Computed values

Calculations on the (11-20) surface of BaTa2O6 (space group P-31m) (10.7 Å film) with BEEF-vdW yield an E_vac − E_VBM of 7.39 eV.
With r2SCAN meta-GGA, we obtain for a neutral H interstitial defect in La2PtSi2 (space group C2/m) (30-atom supercell, referenced to the pure elements) a defect formation energy of -0.70 eV.
With HSE06 hybrid DFT, we obtain for a (10-10) slab of Ti2NiAl3 (space group P63/mmc) (13.2 Å thick film) (remark: doubtful) a WF of 4.01 eV.
With r2SCAN+D3(BJ), we obtain for a vanadium atom occupying a Ti lattice site in 1T-TiTe2 (site fraction 1/9) a mean density of states in a window of roughly ±0.4 eV centred on EF of 0.432 states/eV per atom, a spin polarization ratio near the Fermi energy of 20.69 %, a M_tot per cell of 2.179 μB and a highest spin moment of any atom of 1.969 μB.
With r2SCAN meta-GGA, we obtain for a Ge atom occupying an In lattice site in Ti5In2N3 (space group R-3m) (site fraction 1/8) a mean density of states in a window of roughly ±0.4 eV centred on EF of 0.505 states/eV per atom.
Calculations on Au substituting for Cu in MgCuO2 (space group Cmme) (1 in 8) with r2SCAN meta-GGA yield a mean density of states in a window of roughly ±0.4 eV centred on EF of 0.249 states/eV per atom.
With HSE06+D3(BJ), we obtain for S substituting for Te in Hf3Te2 (space group I4/mmm) (5.56% S) a mean density of states in a window of roughly ±0.4 eV centred on EF of 0.357 states/eV per atom.
Calculations on a slab model of the (010) surface of FeCo5 (t ≈ 10 Å, outermost Co atoms replaced with Pt) with vdW-DF2 yield a mean density of states in a window of roughly ±0.2 eV centred on EF of 1.016 states/eV per atom, a spin polarization ratio near the Fermi energy of -54.20 % and a highest spin moment of any atom of 2.796 μB.